Simulation summary

DD-r²SCAN run on β-silicon carbide, Ag_Si, net spin 2 μB at charge +1 and 3 μB at charge 0 (remark: such values missed their lab check) finished: vertical emission energy for radiative capture of an electron by the defect in charge state +1 = 1.90 eV, Franck-Condon photoionization energy for electron release from charge 0 = 2.30 eV, vertical emission energy for radiative hole capture at charge state 0 = 0.30 eV, optical ionization energy (vertical) for hole detrapping from charge +1 = 0.71 eV
DD-r²SCAN run on monoclinic zirconium dioxide (P21/c), C_i, net spin 0 μB at charge +2 and 1 μB at charge +1 (remark: one charge is never the lowest (negative U); such values missed their lab check) finished: vertical emission energy for radiative capture of an electron by the defect in charge state +2 = 0.70 eV, Franck-Condon photoionization energy for electron release from charge +1 = 3.70 eV
HSE run on w-aluminum nitride, nearest-neighbor v_Al–Si_Al pair, net spin 3 μB at charge +1 and 2 μB at charge 0 (remark: the spin is unsure; such energies were too low in their lab check) finished: vertical emission energy for radiative capture of an electron by the defect in charge state +1 = 3.73 eV, Franck-Condon photoionization energy for electron release from charge 0 = 4.89 eV, vertical emission energy for radiative hole capture at charge state 0 = 0.71 eV, optical ionization energy (vertical) for hole detrapping from charge +1 = 1.86 eV
DD-r²SCAN run on polar orthorhombic hafnia (Pca21), N_O, on the O site with 3 Hf neighbours at a mean 2.10 Å, net spin 1 μB at charge +4 and 0 μB at charge +3 (remark: it has rearranged away from the named sites; one charge is never the lowest (negative U); such values missed their lab check) finished: vertical emission energy for radiative capture of an electron by the defect in charge state +4 = 4.08 eV, optical ionization energy (vertical) for hole detrapping from charge +4 = 2.79 eV
DD-r²SCAN run on monoclinic InGaZnO4 (IGZO) (P2/m), nearest-neighbor O_i–W_In pair, with its cations ordered, on the In site with 6 O neighbours at a mean 2.19 Å, net spin 0 μB at charge +3 and 1 μB at charge +2, in a metastable form at charge +2 (remark: one charge is never the lowest (negative U); such values missed their lab check) finished: vertical emission energy for radiative capture of an electron by the defect in charge state +3 = 0.41 eV, Franck-Condon photoionization energy for electron release from charge +2 = 2.48 eV, vertical emission energy for radiative hole capture at charge state +2 = 1.61 eV, optical ionization energy (vertical) for hole detrapping from charge +3 = 3.67 eV
HISS run on tetragonal HfSiO4 (hafnium orthosilicate) (I41/amd), Bi_Hf, net spin 0 μB at charge +1 and 1 μB at charge 0 (remark: such values missed their lab check) finished: vertical emission energy for radiative capture of an electron by the defect in charge state +1 = 4.50 eV, Franck-Condon photoionization energy for electron release from charge 0 = 6.89 eV, vertical emission energy for radiative hole capture at charge state 0 = 1.32 eV, optical ionization energy (vertical) for hole detrapping from charge +1 = 3.71 eV
DD-r²SCAN run on HfZrO4 (HZO) (Pc), nearest-neighbor v_O–Mg_Hf pair, on the O site with 2 Hf + 1 Zr neighbours at a mean 2.11 Å, net spin 1 μB at charge -1 and 0 μB at charge -2, in a metastable form at charge -2 (remark: the host also self-traps holes; such values missed their lab check) finished: vertical emission energy for radiative hole capture at charge state -2 = 4.25 eV, optical ionization energy (vertical) for hole detrapping from charge -1 = 6.10 eV
DD-r²SCAN run on alpha-quartz SiO2 (P3221), Zr on Si's site next to a vacancy of O, net spin 0 μB at charge 0 and 1 μB at charge -1 (remark: such values missed their lab check) finished: vertical emission energy for radiative capture of an electron by the defect in charge state 0 = 1.02 eV, Franck-Condon photoionization energy for electron release from charge -1 = 3.27 eV, vertical emission energy for radiative hole capture at charge state -1 = 7.31 eV, optical ionization energy (vertical) for hole detrapping from charge 0 = 9.56 eV